Relaxed structures from a DFT study of these cases:
- a 2-atom Sn cluster on Ag(111)
- a single Sn adatom on Ag(111)
- a 3-atom Sn cluster on Ag(111)
- a 4-atom Sn cluster on Ag(111)
- a 5-atom Sn cluster on Ag(111)
- a 6-atom Sn cluster on Ag(111)

They can include metastable forms and reference structures, such as a clean host or a free molecule. Learned potentials proposed many of the starting structures, and made any amorphous part.

A slab (Ag64Sn3), relaxed in PBEsol with the first 32 atoms held:
67
Lattice="11.467 0 0 5.7335 9.9307 0 0 0 25.4569" pbc="T T F"
Ag 1.433 0.827 1.989
Ag 4.3 0.827 1.989
Ag 7.167 0.827 1.989
Ag 10.034 0.827 1.989
Ag 2.867 3.31 1.989
Ag 5.734 3.31 1.989
Ag 8.601 3.31 1.989
Ag 11.467 3.31 1.989
Ag 4.3 5.793 1.989
Ag 7.167 5.793 1.989
Ag 10.034 5.793 1.989
Ag 12.901 5.793 1.989
Ag 5.734 8.275 1.989
Ag 8.601 8.275 1.989
Ag 11.467 8.275 1.989
Ag 14.333 8.275 1.989
Ag 2.867 1.655 4.33
Ag 5.734 1.655 4.33
Ag 8.601 1.655 4.33
Ag 11.467 1.655 4.33
Ag 4.3 4.138 4.33
Ag 7.167 4.138 4.33
Ag 10.034 4.138 4.33
Ag 12.901 4.138 4.33
Ag 5.734 6.621 4.33
Ag 8.601 6.621 4.33
Ag 11.467 6.621 4.33
Ag 14.333 6.621 4.33
Ag 7.167 9.103 4.33
Ag 10.034 9.103 4.33
Ag 12.9 9.103 4.33
Ag 15.767 9.103 4.33
Ag 0 0 6.638
Ag 5.733 0.002 6.648
Ag 4.293 2.478 6.649
Ag 7.173 2.478 6.649
Ag 10.04 2.478 6.645
Ag 12.894 2.478 6.645
Ag 2.869 4.964 6.648
Ag 5.733 4.973 6.649
Ag 8.598 4.964 6.648
Ag 11.467 4.966 6.631
Ag 10.034 7.447 6.632
Ag 12.9 7.447 6.632
Ag 7.166 7.456 6.645
Ag 15.768 7.455 6.645
Ag 8.593 9.927 6.645
Ag 14.341 9.927 6.645
Ag 4.314 0.824 8.978
Ag 7.153 0.824 8.978
Ag 1.48 0.854 8.967
Ag 9.988 0.854 8.967
Ag 2.871 3.323 8.978
Ag 5.733 3.31 8.958
Ag 8.596 3.323 8.978
Ag 11.467 3.369 8.979
Ag 4.29 5.782 8.978
Ag 7.176 5.782 8.978
Ag 10.039 5.796 8.959
Ag 12.894 5.796 8.959
Ag 5.733 8.222 8.968
Ag 8.651 8.246 8.979
Ag 14.282 8.245 8.979
Ag 11.466 8.268 8.959
Sn 11.466 1.754 11.247
Sn 7.25 9.054 11.247
Sn 15.68 9.054 11.247

A slab (Ag64Sn3), relaxed in RPBE with the first 32 atoms held:
67
Lattice="11.9102 0 0 5.9551 10.3145 0 0 0 26.4407" pbc="T T F"
Ag 1.488 0.859 2.066
Ag 4.466 0.859 2.066
Ag 7.444 0.859 2.066
Ag 10.421 0.859 2.066
Ag 2.978 3.438 2.066
Ag 5.955 3.438 2.066
Ag 8.933 3.438 2.066
Ag 11.911 3.438 2.066
Ag 4.466 6.017 2.066
Ag 7.444 6.017 2.066
Ag 10.421 6.017 2.066
Ag 13.399 6.017 2.066
Ag 5.955 8.595 2.066
Ag 8.933 8.595 2.066
Ag 11.911 8.595 2.066
Ag 14.887 8.595 2.066
Ag 2.978 1.719 4.497
Ag 5.955 1.719 4.497
Ag 8.933 1.719 4.497
Ag 11.911 1.719 4.497
Ag 4.466 4.298 4.497
Ag 7.444 4.298 4.497
Ag 10.421 4.298 4.497
Ag 13.399 4.298 4.497
Ag 5.955 6.877 4.497
Ag 8.933 6.877 4.497
Ag 11.911 6.877 4.497
Ag 14.887 6.877 4.497
Ag 7.444 9.455 4.497
Ag 10.421 9.455 4.497
Ag 13.399 9.455 4.497
Ag 16.377 9.455 4.497
Ag 8.93 0.001 6.88
Ag 1.49 2.577 6.864
Ag 4.488 2.592 6.894
Ag 7.444 2.591 6.893
Ag 10.405 2.59 6.894
Ag 2.978 5.155 6.877
Ag 5.971 5.159 6.9
Ag 8.919 5.164 6.898
Ag 11.891 5.164 6.894
Ag 4.472 7.731 6.893
Ag 7.449 7.72 6.9
Ag 10.41 7.728 6.893
Ag 13.395 7.736 6.88
Ag 5.956 10.313 6.877
Ag 8.931 10.288 6.894
Ag 11.911 10.313 6.89
Ag 7.448 0.848 9.295
Ag 1.488 0.869 9.28
Ag 4.462 0.861 9.273
Ag 10.422 0.857 9.282
Ag 2.968 3.432 9.279
Ag 8.97 3.423 9.337
Ag 11.932 3.424 9.28
Ag 4.433 6.015 9.294
Ag 10.451 5.992 9.338
Ag 13.4 6.015 9.282
Ag 5.939 8.624 9.294
Ag 11.921 8.595 9.295
Ag 14.883 8.597 9.288
Ag 5.914 3.412 9.351
Ag 7.375 6.056 9.358
Ag 8.934 8.642 9.35
Sn 7.398 4.227 11.634
Sn 8.965 6.951 11.634
Sn 8.313 5.513 14.025

A slab (Ag64Sn3), relaxed in PBEsol with the first 32 atoms held:
67
Lattice="11.467 0 0 5.7335 9.9307 0 0 0 25.4569" pbc="T T F"
Ag 1.433 0.827 1.989
Ag 4.3 0.827 1.989
Ag 7.167 0.827 1.989
Ag 10.034 0.827 1.989
Ag 2.867 3.31 1.989
Ag 5.734 3.31 1.989
Ag 8.601 3.31 1.989
Ag 11.467 3.31 1.989
Ag 4.3 5.793 1.989
Ag 7.167 5.793 1.989
Ag 10.034 5.793 1.989
Ag 12.901 5.793 1.989
Ag 5.734 8.275 1.989
Ag 8.601 8.275 1.989
Ag 11.467 8.275 1.989
Ag 14.333 8.275 1.989
Ag 2.867 1.655 4.33
Ag 5.734 1.655 4.33
Ag 8.601 1.655 4.33
Ag 11.467 1.655 4.33
Ag 4.3 4.138 4.33
Ag 7.167 4.138 4.33
Ag 10.034 4.138 4.33
Ag 12.901 4.138 4.33
Ag 5.734 6.621 4.33
Ag 8.601 6.621 4.33
Ag 11.467 6.621 4.33
Ag 14.333 6.621 4.33
Ag 7.167 9.103 4.33
Ag 10.034 9.103 4.33
Ag 12.9 9.103 4.33
Ag 15.767 9.103 4.33
Ag 8.595 0.004 6.638
Ag 4.309 2.49 6.635
Ag 7.166 2.49 6.636
Ag 10.025 2.49 6.639
Ag 12.899 2.483 6.62
Ag 2.868 4.966 6.631
Ag 5.741 4.965 6.643
Ag 8.591 4.97 6.644
Ag 11.456 4.968 6.64
Ag 4.304 7.445 6.646
Ag 7.17 7.441 6.643
Ag 10.027 7.445 6.636
Ag 12.894 7.45 6.639
Ag 5.734 9.928 6.632
Ag 8.598 9.919 6.635
Ag 5.732 0 6.651
Ag 1.427 0.842 8.944
Ag 4.294 0.83 8.943
Ag 10.034 0.824 8.945
Ag 2.851 3.308 8.944
Ag 11.484 3.3 8.948
Ag 12.903 5.793 8.946
Ag 7.167 0.827 8.969
Ag 5.681 3.28 8.977
Ag 8.636 3.293 8.972
Ag 4.274 5.791 8.959
Ag 7.105 5.828 8.986
Ag 10.066 5.769 8.972
Ag 5.722 8.299 8.96
Ag 8.6 8.335 8.977
Ag 11.467 8.275 8.969
Ag 14.329 8.278 8.951
Sn 7.12 4.017 11.183
Sn 8.679 6.723 11.183
Sn 7.972 5.328 13.512

A slab (Ag64Sn4), relaxed in r2SCAN+rVV10 with the first 32 atoms held:
68
Lattice="11.5315 0 0 5.7657 9.9866 0 0 0 25.6" pbc="T T F"
Ag 1.441 0.832 2
Ag 4.324 0.832 2
Ag 7.207 0.832 2
Ag 10.09 0.832 2
Ag 2.883 3.329 2
Ag 5.766 3.329 2
Ag 8.649 3.329 2
Ag 11.532 3.329 2
Ag 4.324 5.826 2
Ag 7.207 5.826 2
Ag 10.09 5.826 2
Ag 12.973 5.826 2
Ag 5.766 8.322 2
Ag 8.649 8.322 2
Ag 11.532 8.322 2
Ag 14.414 8.322 2
Ag 2.883 1.664 4.354
Ag 5.766 1.664 4.354
Ag 8.649 1.664 4.354
Ag 11.532 1.664 4.354
Ag 4.324 4.161 4.354
Ag 7.207 4.161 4.354
Ag 10.09 4.161 4.354
Ag 12.973 4.161 4.354
Ag 5.766 6.658 4.354
Ag 8.649 6.658 4.354
Ag 11.532 6.658 4.354
Ag 14.414 6.658 4.354
Ag 7.207 9.154 4.354
Ag 10.09 9.154 4.354
Ag 12.973 9.154 4.354
Ag 15.856 9.154 4.354
Ag 2.877 -0.001 6.676
Ag 5.753 0.005 6.686
Ag 1.438 2.491 6.676
Ag 4.319 2.494 6.683
Ag 7.209 2.494 6.689
Ag 10.095 2.492 6.681
Ag 2.881 4.979 6.686
Ag 5.764 4.996 6.689
Ag 8.647 4.992 6.678
Ag 11.531 4.992 6.669
Ag 7.206 7.497 6.681
Ag 10.088 7.49 6.67
Ag 12.978 7.493 6.672
Ag 15.85 7.486 6.676
Ag 14.409 9.983 6.676
Ag 17.285 9.979 6.656
Ag 1.404 0.81 8.963
Ag 4.339 0.821 9.045
Ag 7.189 0.826 9.02
Ag 10.029 0.855 9.006
Ag 2.88 3.344 9.048
Ag 5.764 3.328 9.028
Ag 8.638 3.344 9.022
Ag 11.528 3.379 9.02
Ag 4.309 5.811 9.02
Ag 7.214 5.81 9.022
Ag 10.093 5.828 9.008
Ag 12.968 5.833 9.005
Ag 5.753 8.257 9.006
Ag 8.69 8.295 9.022
Ag 11.535 8.314 9.005
Ag 14.382 8.303 9.044
Sn 2.918 1.67 11.4
Sn 11.458 1.789 11.371
Sn 7.268 9.021 11.372
Sn 15.794 9.127 11.376

A slab (Ag64Sn4), relaxed in r2SCAN+rVV10 with the first 32 atoms held:
68
Lattice="11.5315 0 0 5.7657 9.9866 0 0 0 25.6" pbc="T T F"
Ag 1.441 0.832 2
Ag 4.324 0.832 2
Ag 7.207 0.832 2
Ag 10.09 0.832 2
Ag 2.883 3.329 2
Ag 5.766 3.329 2
Ag 8.649 3.329 2
Ag 11.532 3.329 2
Ag 4.324 5.826 2
Ag 7.207 5.826 2
Ag 10.09 5.826 2
Ag 12.973 5.826 2
Ag 5.766 8.322 2
Ag 8.649 8.322 2
Ag 11.532 8.322 2
Ag 14.414 8.322 2
Ag 2.883 1.664 4.354
Ag 5.766 1.664 4.354
Ag 8.649 1.664 4.354
Ag 11.532 1.664 4.354
Ag 4.324 4.161 4.354
Ag 7.207 4.161 4.354
Ag 10.09 4.161 4.354
Ag 12.973 4.161 4.354
Ag 5.766 6.658 4.354
Ag 8.649 6.658 4.354
Ag 11.532 6.658 4.354
Ag 14.414 6.658 4.354
Ag 7.207 9.154 4.354
Ag 10.09 9.154 4.354
Ag 12.973 9.154 4.354
Ag 15.856 9.154 4.354
Ag 5.762 0.005 6.664
Ag 11.517 -0.001 6.687
Ag 4.321 2.491 6.676
Ag 7.205 2.495 6.668
Ag 10.083 2.484 6.687
Ag 12.971 2.495 6.681
Ag 5.766 4.994 6.68
Ag 8.653 4.994 6.679
Ag 11.522 4.995 6.68
Ag 14.407 4.993 6.676
Ag 7.211 7.493 6.68
Ag 10.093 7.491 6.672
Ag 12.976 7.484 6.665
Ag 15.854 7.489 6.669
Ag 8.646 9.977 6.681
Ag 14.405 9.981 6.683
Ag 1.423 0.832 9.008
Ag 10.098 0.836 9.05
Ag 4.273 0.852 9.022
Ag 7.195 0.882 9.005
Ag 2.865 3.319 9.01
Ag 5.747 3.339 9.017
Ag 8.648 3.334 9.017
Ag 11.522 3.312 9.008
Ag 4.323 5.805 9.018
Ag 7.195 5.818 9.022
Ag 10.079 5.802 9.043
Ag 12.964 5.772 9.023
Ag 5.772 8.319 9.017
Ag 8.626 8.323 9.046
Ag 11.547 8.331 8.963
Ag 14.454 8.289 9.005
Sn 8.684 0.029 11.388
Sn 5.682 0.115 11.377
Sn 13.043 7.365 11.378
Sn 10.056 7.455 11.409

A slab (Ag64Sn4), relaxed in r2SCAN+rVV10 with the first 32 atoms held:
68
Lattice="11.5315 0 0 5.7657 9.9866 0 0 0 25.6" pbc="T T F"
Ag 1.441 0.832 2
Ag 4.324 0.832 2
Ag 7.207 0.832 2
Ag 10.09 0.832 2
Ag 2.883 3.329 2
Ag 5.766 3.329 2
Ag 8.649 3.329 2
Ag 11.532 3.329 2
Ag 4.324 5.826 2
Ag 7.207 5.826 2
Ag 10.09 5.826 2
Ag 12.973 5.826 2
Ag 5.766 8.322 2
Ag 8.649 8.322 2
Ag 11.532 8.322 2
Ag 14.414 8.322 2
Ag 2.883 1.664 4.354
Ag 5.766 1.664 4.354
Ag 8.649 1.664 4.354
Ag 11.532 1.664 4.354
Ag 4.324 4.161 4.354
Ag 7.207 4.161 4.354
Ag 10.09 4.161 4.354
Ag 12.973 4.161 4.354
Ag 5.766 6.658 4.354
Ag 8.649 6.658 4.354
Ag 11.532 6.658 4.354
Ag 14.414 6.658 4.354
Ag 7.207 9.154 4.354
Ag 10.09 9.154 4.354
Ag 12.973 9.154 4.354
Ag 15.856 9.154 4.354
Ag 1.442 2.497 6.683
Ag 4.325 2.504 6.681
Ag 7.207 2.496 6.683
Ag 10.09 2.483 6.667
Ag 2.894 5.005 6.688
Ag 5.755 5.004 6.688
Ag 8.637 5 6.667
Ag 11.544 5 6.667
Ag 4.325 7.49 6.706
Ag 7.192 7.494 6.689
Ag 10.091 7.491 6.683
Ag 12.989 7.494 6.688
Ag 5.762 9.971 6.689
Ag 8.643 9.983 6.681
Ag 11.538 9.983 6.681
Ag 14.419 9.971 6.688
Ag 1.455 0.847 9.023
Ag 4.325 0.832 9.017
Ag 7.195 0.846 9.023
Ag 10.09 0.901 9.018
Ag 2.877 3.311 9.023
Ag 5.772 3.311 9.023
Ag 8.654 3.332 9.001
Ag 11.526 3.332 9.001
Ag 7.267 5.791 9.018
Ag 10.09 5.819 9.001
Ag 12.914 5.791 9.017
Ag 8.668 8.326 9.023
Ag 11.514 8.326 9.023
Ag 4.326 5.769 9.079
Ag 5.816 8.351 9.082
Ag 14.366 8.351 9.079
Sn 5.936 6.559 11.313
Sn 14.247 6.56 11.31
Sn 15.854 9.352 11.312
Sn 4.325 7.492 13.549

A slab (Ag64Sn4), relaxed in r2SCAN+rVV10 with the first 32 atoms held:
68
Lattice="11.5315 0 0 5.7657 9.9866 0 0 0 25.6" pbc="T T F"
Ag 1.441 0.832 2
Ag 4.324 0.832 2
Ag 7.207 0.832 2
Ag 10.09 0.832 2
Ag 2.883 3.329 2
Ag 5.766 3.329 2
Ag 8.649 3.329 2
Ag 11.532 3.329 2
Ag 4.324 5.826 2
Ag 7.207 5.826 2
Ag 10.09 5.826 2
Ag 12.973 5.826 2
Ag 5.766 8.322 2
Ag 8.649 8.322 2
Ag 11.532 8.322 2
Ag 14.414 8.322 2
Ag 2.883 1.664 4.354
Ag 5.766 1.664 4.354
Ag 8.649 1.664 4.354
Ag 11.532 1.664 4.354
Ag 4.324 4.161 4.354
Ag 7.207 4.161 4.354
Ag 10.09 4.161 4.354
Ag 12.973 4.161 4.354
Ag 5.766 6.658 4.354
Ag 8.649 6.658 4.354
Ag 11.532 6.658 4.354
Ag 14.414 6.658 4.354
Ag 7.207 9.154 4.354
Ag 10.09 9.154 4.354
Ag 12.973 9.154 4.354
Ag 15.856 9.154 4.354
Ag 8.652 0.01 6.675
Ag 11.525 0.009 6.675
Ag 4.323 2.501 6.673
Ag 7.223 2.506 6.683
Ag 10.089 2.507 6.694
Ag 12.954 2.506 6.683
Ag 5.776 4.991 6.675
Ag 8.657 4.986 6.695
Ag 11.52 4.987 6.695
Ag 14.401 4.992 6.675
Ag 4.323 7.489 6.673
Ag 7.212 7.479 6.675
Ag 10.089 7.469 6.683
Ag 12.965 7.479 6.675
Ag 8.643 9.983 6.674
Ag 11.535 9.983 6.673
Ag 1.454 0.816 9.018
Ag 4.322 0.831 9.004
Ag 7.19 0.815 9.015
Ag 10.088 0.773 9.019
Ag 2.901 3.323 9.018
Ag 5.743 3.322 9.015
Ag 4.323 5.83 8.996
Ag 7.156 5.853 9.019
Ag 13.022 5.853 9.02
Ag 5.758 8.317 8.998
Ag 8.641 8.341 9.018
Ag 11.536 8.341 9.018
Ag 14.418 8.318 8.996
Ag 8.597 3.298 9.078
Ag 11.578 3.299 9.077
Ag 10.088 5.881 9.078
Sn 10.091 2.305 11.319
Sn 8.482 5.087 11.319
Sn 11.693 5.085 11.316
Sn 10.095 4.163 13.557

A slab (Ag64Sn4), relaxed in RPBE with the first 32 atoms held:
68
Lattice="11.9102 0 0 5.9551 10.3145 0 0 0 26.4407" pbc="T T F"
Ag 1.488 0.859 2.066
Ag 4.466 0.859 2.066
Ag 7.444 0.859 2.066
Ag 10.421 0.859 2.066
Ag 2.978 3.438 2.066
Ag 5.955 3.438 2.066
Ag 8.933 3.438 2.066
Ag 11.911 3.438 2.066
Ag 4.466 6.017 2.066
Ag 7.444 6.017 2.066
Ag 10.421 6.017 2.066
Ag 13.399 6.017 2.066
Ag 5.955 8.595 2.066
Ag 8.933 8.595 2.066
Ag 11.911 8.595 2.066
Ag 14.887 8.595 2.066
Ag 2.978 1.719 4.497
Ag 5.955 1.719 4.497
Ag 8.933 1.719 4.497
Ag 11.911 1.719 4.497
Ag 4.466 4.298 4.497
Ag 7.444 4.298 4.497
Ag 10.421 4.298 4.497
Ag 13.399 4.298 4.497
Ag 5.955 6.877 4.497
Ag 8.933 6.877 4.497
Ag 11.911 6.877 4.497
Ag 14.887 6.877 4.497
Ag 7.444 9.455 4.497
Ag 10.421 9.455 4.497
Ag 13.399 9.455 4.497
Ag 16.377 9.455 4.497
Ag 2.97 0.002 6.892
Ag 5.94 0.01 6.898
Ag 8.933 -0.001 6.891
Ag 1.487 2.571 6.892
Ag 4.46 2.575 6.895
Ag 7.448 2.577 6.896
Ag 10.432 2.572 6.897
Ag 2.978 5.138 6.898
Ag 5.956 5.162 6.896
Ag 8.934 5.158 6.885
Ag 11.912 5.153 6.882
Ag 4.466 7.736 6.891
Ag 7.443 7.749 6.898
Ag 10.419 7.74 6.883
Ag 13.411 7.743 6.885
Ag 17.856 10.309 6.876
Ag 1.453 0.838 9.261
Ag 4.481 0.852 9.346
Ag 7.427 0.854 9.298
Ag 10.359 0.888 9.313
Ag 5.957 3.439 9.305
Ag 2.977 3.451 9.348
Ag 8.925 3.458 9.299
Ag 11.91 3.486 9.324
Ag 4.452 6.004 9.298
Ag 7.457 6.001 9.299
Ag 10.43 6.022 9.287
Ag 13.398 6.027 9.284
Ag 5.946 8.527 9.313
Ag 8.974 8.572 9.325
Ag 11.919 8.589 9.284
Ag 14.867 8.583 9.345
Sn 11.853 1.821 11.737
Sn 7.497 9.349 11.737
Sn 16.345 9.442 11.736
Sn 2.989 1.714 11.754

A slab (Ag64Sn4), relaxed in PBEsol with the first 32 atoms held:
68
Lattice="11.467 0 0 5.7335 9.9307 0 0 0 25.4569" pbc="T T F"
Ag 1.433 0.827 1.989
Ag 4.3 0.827 1.989
Ag 7.167 0.827 1.989
Ag 10.034 0.827 1.989
Ag 2.867 3.31 1.989
Ag 5.734 3.31 1.989
Ag 8.601 3.31 1.989
Ag 11.467 3.31 1.989
Ag 4.3 5.793 1.989
Ag 7.167 5.793 1.989
Ag 10.034 5.793 1.989
Ag 12.901 5.793 1.989
Ag 5.734 8.275 1.989
Ag 8.601 8.275 1.989
Ag 11.467 8.275 1.989
Ag 14.333 8.275 1.989
Ag 2.867 1.655 4.33
Ag 5.734 1.655 4.33
Ag 8.601 1.655 4.33
Ag 11.467 1.655 4.33
Ag 4.3 4.138 4.33
Ag 7.167 4.138 4.33
Ag 10.034 4.138 4.33
Ag 12.901 4.138 4.33
Ag 5.734 6.621 4.33
Ag 8.601 6.621 4.33
Ag 11.467 6.621 4.33
Ag 14.333 6.621 4.33
Ag 7.167 9.103 4.33
Ag 10.034 9.103 4.33
Ag 12.9 9.103 4.33
Ag 15.767 9.103 4.33
Ag 2.864 0.001 6.639
Ag 5.725 0.006 6.646
Ag 1.433 2.479 6.639
Ag 4.297 2.481 6.645
Ag 10.044 2.48 6.643
Ag 2.868 4.954 6.646
Ag 8.601 4.966 6.641
Ag 11.469 4.966 6.63
Ag 10.035 7.449 6.631
Ag 15.763 7.446 6.637
Ag 7.17 7.458 6.644
Ag 12.905 7.451 6.632
Ag 14.331 9.928 6.637
Ag 17.19 9.924 6.62
Ag 7.171 2.482 6.65
Ag 5.735 4.969 6.65
Ag 1.399 0.807 8.913
Ag 12.898 5.802 8.947
Ag 11.475 8.269 8.948
Ag 4.319 0.818 8.992
Ag 7.153 0.823 8.964
Ag 9.974 0.851 8.956
Ag 2.867 3.329 8.994
Ag 5.733 3.31 8.97
Ag 8.594 3.326 8.966
Ag 11.468 3.366 8.969
Ag 4.289 5.781 8.964
Ag 7.177 5.781 8.966
Ag 10.04 5.797 8.95
Ag 5.723 8.211 8.956
Ag 8.649 8.249 8.971
Ag 14.3 8.256 8.986
Sn 2.925 1.678 11.318
Sn 11.398 1.785 11.292
Sn 7.238 8.973 11.292
Sn 15.691 9.064 11.294

A slab (Ag64Sn4), relaxed in RPBE with the first 32 atoms held:
68
Lattice="11.9102 0 0 5.9551 10.3145 0 0 0 26.4407" pbc="T T F"
Ag 1.488 0.859 2.066
Ag 4.466 0.859 2.066
Ag 7.444 0.859 2.066
Ag 10.421 0.859 2.066
Ag 2.978 3.438 2.066
Ag 5.955 3.438 2.066
Ag 8.933 3.438 2.066
Ag 11.911 3.438 2.066
Ag 4.466 6.017 2.066
Ag 7.444 6.017 2.066
Ag 10.421 6.017 2.066
Ag 13.399 6.017 2.066
Ag 5.955 8.595 2.066
Ag 8.933 8.595 2.066
Ag 11.911 8.595 2.066
Ag 14.887 8.595 2.066
Ag 2.978 1.719 4.497
Ag 5.955 1.719 4.497
Ag 8.933 1.719 4.497
Ag 11.911 1.719 4.497
Ag 4.466 4.298 4.497
Ag 7.444 4.298 4.497
Ag 10.421 4.298 4.497
Ag 13.399 4.298 4.497
Ag 5.955 6.877 4.497
Ag 8.933 6.877 4.497
Ag 11.911 6.877 4.497
Ag 14.887 6.877 4.497
Ag 7.444 9.455 4.497
Ag 10.421 9.455 4.497
Ag 13.399 9.455 4.497
Ag 16.377 9.455 4.497
Ag 1.49 2.578 6.885
Ag 4.466 2.587 6.883
Ag 7.443 2.578 6.885
Ag 10.422 2.555 6.88
Ag 2.994 5.175 6.905
Ag 5.939 5.175 6.905
Ag 8.912 5.169 6.88
Ag 11.931 5.169 6.88
Ag 4.466 7.736 6.929
Ag 7.42 7.741 6.906
Ag 10.422 7.737 6.886
Ag 13.423 7.741 6.906
Ag 5.948 10.291 6.905
Ag 8.925 10.31 6.883
Ag 11.918 10.31 6.883
Ag 14.895 10.291 6.905
Ag 1.505 0.877 9.292
Ag 4.466 0.86 9.29
Ag 7.428 0.877 9.292
Ag 10.422 0.924 9.321
Ag 2.971 3.415 9.292
Ag 5.962 3.415 9.292
Ag 8.94 3.442 9.272
Ag 11.903 3.442 9.272
Ag 7.5 5.985 9.321
Ag 10.421 6.009 9.272
Ag 13.343 5.985 9.321
Ag 8.956 8.601 9.292
Ag 11.887 8.601 9.293
Ag 4.466 5.953 9.409
Ag 6.011 8.627 9.409
Ag 14.832 8.627 9.409
Sn 6.115 6.783 11.682
Sn 14.727 6.783 11.682
Sn 16.376 9.64 11.682
Sn 4.466 7.737 13.96

A slab (Ag64Sn4), relaxed in PBEsol with the first 32 atoms held:
68
Lattice="11.467 0 0 5.7335 9.9307 0 0 0 25.4569" pbc="T T F"
Ag 1.433 0.827 1.989
Ag 4.3 0.827 1.989
Ag 7.167 0.827 1.989
Ag 10.034 0.827 1.989
Ag 2.867 3.31 1.989
Ag 5.734 3.31 1.989
Ag 8.601 3.31 1.989
Ag 11.467 3.31 1.989
Ag 4.3 5.793 1.989
Ag 7.167 5.793 1.989
Ag 10.034 5.793 1.989
Ag 12.901 5.793 1.989
Ag 5.734 8.275 1.989
Ag 8.601 8.275 1.989
Ag 11.467 8.275 1.989
Ag 14.333 8.275 1.989
Ag 2.867 1.655 4.33
Ag 5.734 1.655 4.33
Ag 8.601 1.655 4.33
Ag 11.467 1.655 4.33
Ag 4.3 4.138 4.33
Ag 7.167 4.138 4.33
Ag 10.034 4.138 4.33
Ag 12.901 4.138 4.33
Ag 5.734 6.621 4.33
Ag 8.601 6.621 4.33
Ag 11.467 6.621 4.33
Ag 14.333 6.621 4.33
Ag 7.167 9.103 4.33
Ag 10.034 9.103 4.33
Ag 12.9 9.103 4.33
Ag 15.767 9.103 4.33
Ag 1.434 2.482 6.644
Ag 4.3 2.489 6.641
Ag 7.167 2.482 6.644
Ag 10.034 2.471 6.626
Ag 2.877 4.976 6.647
Ag 5.723 4.976 6.647
Ag 8.59 4.971 6.626
Ag 11.477 4.971 6.626
Ag 10.034 7.449 6.644
Ag 7.152 7.451 6.648
Ag 12.915 7.451 6.648
Ag 5.729 9.916 6.647
Ag 8.595 9.927 6.641
Ag 11.473 9.927 6.641
Ag 14.338 9.916 6.647
Ag 4.3 7.448 6.666
Ag 8.606 3.313 8.941
Ag 11.462 3.313 8.941
Ag 10.034 5.787 8.941
Ag 1.444 0.841 8.964
Ag 4.3 0.828 8.953
Ag 7.156 0.84 8.964
Ag 10.034 0.898 8.96
Ag 2.861 3.295 8.964
Ag 5.74 3.294 8.964
Ag 4.301 5.738 9.023
Ag 7.228 5.757 8.96
Ag 12.839 5.757 8.96
Ag 5.781 8.303 9.024
Ag 8.617 8.278 8.964
Ag 11.451 8.278 8.964
Ag 14.287 8.303 9.023
Sn 5.915 6.516 11.233
Sn 14.153 6.515 11.232
Sn 15.766 9.313 11.232
Sn 4.3 7.449 13.466

A slab (Ag64Sn5), relaxed in r2SCAN+rVV10 with the first 32 atoms held:
69
Lattice="11.5315 0 0 5.7657 9.9866 0 0 0 25.6" pbc="T T F"
Ag 1.441 0.832 2
Ag 4.324 0.832 2
Ag 7.207 0.832 2
Ag 10.09 0.832 2
Ag 2.883 3.329 2
Ag 5.766 3.329 2
Ag 8.649 3.329 2
Ag 11.532 3.329 2
Ag 4.324 5.826 2
Ag 7.207 5.826 2
Ag 10.09 5.826 2
Ag 12.973 5.826 2
Ag 5.766 8.322 2
Ag 8.649 8.322 2
Ag 11.532 8.322 2
Ag 14.414 8.322 2
Ag 2.883 1.664 4.354
Ag 5.766 1.664 4.354
Ag 8.649 1.664 4.354
Ag 11.532 1.664 4.354
Ag 4.324 4.161 4.354
Ag 7.207 4.161 4.354
Ag 10.09 4.161 4.354
Ag 12.973 4.161 4.354
Ag 5.766 6.658 4.354
Ag 8.649 6.658 4.354
Ag 11.532 6.658 4.354
Ag 14.414 6.658 4.354
Ag 7.207 9.154 4.354
Ag 10.09 9.154 4.354
Ag 12.973 9.154 4.354
Ag 15.856 9.154 4.354
Ag 0.008 0.008 6.684
Ag 2.888 0.007 6.679
Ag 5.767 0.01 6.678
Ag 1.447 2.503 6.675
Ag 4.317 2.506 6.692
Ag 7.203 2.5 6.678
Ag 10.091 2.494 6.667
Ag 2.885 4.994 6.677
Ag 5.766 4.994 6.681
Ag 8.656 4.991 6.683
Ag 11.542 4.994 6.678
Ag 4.325 7.486 6.686
Ag 7.208 7.495 6.695
Ag 10.101 7.494 6.684
Ag 12.98 7.5 6.669
Ag 14.427 9.985 6.681
Ag 1.453 0.794 9.018
Ag 4.375 0.81 9.03
Ag 7.225 0.83 9.008
Ag 10.072 0.83 9.038
Ag 2.871 3.346 9.032
Ag 5.817 3.309 9.034
Ag 8.648 3.325 9.019
Ag 11.474 3.347 8.998
Ag 4.372 5.847 9.023
Ag 7.227 5.827 9.025
Ag 10.071 5.845 9.016
Ag 12.936 5.88 8.999
Ag 5.769 8.329 9.035
Ag 8.664 8.32 9.028
Ag 11.54 8.339 9.021
Ag 14.414 8.353 9.041
Sn 3.011 1.479 11.405
Sn 11.507 1.612 11.382
Sn 4.55 4.154 11.412
Sn 12.839 4.247 11.382
Sn 14.454 6.721 11.384
